Formula	Case	Functional	Remark	Shift on doping of the fourth-lowest level into which the valence band edge splits [eV]	Spectral weight of the fourth-lowest level into which the valence band edge splits [%]
hexagonal SiC (4H, P6₃mc) with 3.0×10²¹ O atoms/cm³ occupying 6.25% of the Si positions	r2SCAN cell dimensions of the dopant-free crystal, periodic neutral dopants, k site 4-fold coordinated by C, local point group m, spin-orbit effects excluded	r2SCAN	not checked against measurements; the structure may be peculiar to so small a cell; another form is close in energy, and other methods may prefer it; the valence band edge is ill-defined	0.467	26